Calculated properties

## CuAgCaSi₂ (No. 119)
LDA results
theoretical electronic band gap: 0.0 eV

## BeMg₃Po₄ (No. 215)
DD-r2SCANH results
theoretical electronic band gap: 2.3 eV

## Ag₈Au, thin (110)-oriented layer, t_film ≈ 12 Å, surface ∥ parent {100}_cubic
HSE results
theoretical electronic band gap: 0.0 eV

## RhFe₄Zr₅ (No. 123)
HSE results
theoretical electronic band gap: 0.0 eV

## ZnSr₂O₃(001) slab (No. 15), t_film = 11.8 Å
HSE results
theoretical electronic band gap: 3.5 eV

## ordered TlBr₀.₈I₀.₂(100) slab (No. 12), t_film = 20.3 Å
HSE results
theoretical electronic band gap: 3.0 eV

## NbAlSc₂O₇(010) slab (No. 8), t_film = 8.9 Å
r²SCAN results
theoretical electronic band gap: 4.2 eV

## Ni₆SbTe₂(100) slab (No. 107), t_film = 3.8 Å
HSE results
theoretical electronic band gap: 0.0 eV